| Crystal | Symmetry | Theory | Remark | Result |
|---|---|---|---|---|
| C15 PrMg2(100)/cubic SrS(100) | - | r2SCAN+rVV10 | - | shortest nearest-neighbour distance across the interface 2.46 Å; interface dipole Δ 1.28 eV |
| bcc W(110)/cubic TiW(110) [bcc (110)] | - | r2SCAN+rVV10 | - | work per unit area to separate the interface into two free surfaces 6.94 J m⁻²; shortest nearest-neighbour distance across the interface 2.72 Å; work function difference (film minus the substrate) 0.313 eV |
| cubic AgBr(100)/tetragonal Ba3TiS5(001) | - | r2SCAN+rVV10 | - | work per unit area to separate the interface into two free surfaces 0.952 J m⁻²; shortest nearest-neighbour distance across the interface 2.37 Å; interface dipole Δ 1.15 eV |
| trigonal Ti2O(0001)/zinc-blende AlSb(111)B | - | r2SCAN+rVV10 | - | shortest nearest-neighbour distance across the interface 2.75 Å; interface dipole Δ -0.562 eV |
| Ta on CdSe(0001) | - | r²SCAN | - | interface energy per unit area 0.121 J m⁻² |
| cubic ZnSe(100) grown on orthorhombic InGaN2(100) [wurtzite (11-20)] | - | r2SCAN+rVV10 with HSE06 band edges | - | valence band offset ΔEv (positive if lower in the substrate) -0.281 eV; conduction band offset ΔEc (positive if lower in the substrate) 0.466 eV |
| In0.5625Ga0.4375As/In0.1875Al0.8125As0.5625Sb0.4375 interface, coherently strained to (001)-oriented In0.625Al0.375As | - | HSE06 + spin-orbit coupling | - | conduction band offset ΔEc (positive if lower in the first layer) 0.986 eV; valence band offset ΔEv (positive if lower in the second layer) 0.0282 eV; calculated energy gap of the first layer 0.540 eV; calculated energy gap of the second layer 1.55 eV |
| In0.375Ga0.625Sb/In0.125Al0.875Sb interface, coherently strained to (001)-oriented In0.125Al0.875Sb | - | HSE06 + spin-orbit coupling | - | conduction band offset ΔEc (positive if lower in the first layer) 0.766 eV; valence band offset ΔEv (positive if lower in the second layer) 0.440 eV; calculated energy gap of the first layer 0.283 eV; calculated energy gap of the second layer 1.49 eV |
| cubic La2O3(110)/hexagonal CaP(10-10) | - | r2SCAN+rVV10 | - | work per unit area to separate the interface into two free surfaces 1.37 J m⁻²; shortest nearest-neighbour distance across the interface 2.16 Å; interface dipole Δ -1.02 eV |
| CoSi on AlGaAs2(001) | - | r2SCAN with HSE06 band edges | this method failed a lab check: a barrier's change between two contacts on one III–V crystal; this method failed a lab check: a barrier's change between two nitrides or other such compounds on Si or Ge | Schottky barrier height for electrons 0.881 eV; Schottky barrier height for holes 0.858 eV |
| cubic NaCl(110)/tetragonal Ga2Te5(101), coincidence cell 2 | - | r2SCAN+rVV10 | - | work per unit area to separate the interface into two free surfaces 0.388 J m⁻²; shortest nearest-neighbour distance across the interface 2.45 Å; interface dipole Δ -1.21 eV |
| Pa4Y3C10 | C2/m, monoclinic | r²SCAN | - | rigidity modulus 70 GPa; elastic modulus 183 GPa |
| Pt(001) in contact with BeO(11−20) | - | r2SCAN+rVV10 with HSE06 band edges | - | Schottky barrier height for electrons 5.84 eV |
| Fm-3m RbBr(100) on P-421m BaS3(001) | - | r2SCAN+rVV10 | - | work per unit area to separate the interface into two free surfaces 0.169 J m⁻²; shortest nearest-neighbour distance across the interface 3.40 Å; interface dipole Δ -0.291 eV |
| cubic AlP(110)/orthorhombic SrH2(100) | - | r2SCAN+rVV10 | - | work per unit area to separate the interface into two free surfaces 1.44 J m⁻²; shortest nearest-neighbour distance across the interface 1.65 Å; interface dipole Δ 1.33 eV |
| fcc Al(111)/orthorhombic CaBr2(110) | - | r2SCAN+rVV10 | this method failed a lab check: work of separation | work per unit area to separate the interface into two free surfaces 0.202 J m⁻² |
| Ti5Ge3 on CdS(0001) | - | r²SCAN | - | interface energy per unit area -0.478 J m⁻² |
| Cr(110) in contact with TiC(001) | - | r2SCAN+rVV10 | - | reversible work per unit area to separate the interface into two free surfaces 3.47 J m⁻²; work of adhesion (limited to the metal's work of cohesion) 3.47 J m⁻²; θc 83.8 degrees; interface distance d_int 1.61 Å |
| amorphous LaPO4/4H-SiC | - | r2SCAN with hybrid band edges | a learned potential made the glass | valence band offset (VBO, barrier for holes from the semiconductor into the insulator) 1.90 eV |
| trigonal CaI2(0001) grown on tetragonal Ca4As2O(101) | - | r2SCAN+rVV10 with HSE06 band edges | - | valence band offset ΔEv (positive if lower in the substrate) -2.73 eV; conduction band offset ΔEc (positive if lower in the substrate) -0.312 eV |
| Fm-3m BaF2(111) on P-1 HfZrO4(001) [baddeleyite (001)] | - | r2SCAN+rVV10 | - | work per unit area to separate the interface into two free surfaces 1.27 J m⁻²; shortest nearest-neighbour distance across the interface 2.15 Å; interface dipole Δ -2.38 eV |
| Im-3m Fe(110) on R-3m B6As(01-12) | - | r2SCAN+rVV10 with HSE06 band edges | this method failed a lab check: a barrier's change between two metals on one substrate | Schottky barrier height for electrons 1.30 eV; Schottky barrier height for holes 2.09 eV |
| Pnma Mg2SiO4(100) on Pmn21 Cu2ZnSiS4(010), fit 2 | - | r2SCAN+rVV10 | - | work per unit area to separate the interface into two free surfaces 0.521 J m⁻²; shortest nearest-neighbour distance across the interface 2.09 Å; interface dipole Δ -0.183 eV |
| fcc Au(110)/tetragonal Mo5Ge3(110), coincidence cell 2 | - | r2SCAN+rVV10 | - | work per unit area to separate the interface into two free surfaces 2.95 J m⁻²; shortest nearest-neighbour distance across the interface 2.55 Å; work function difference (film minus the substrate) 0.626 eV |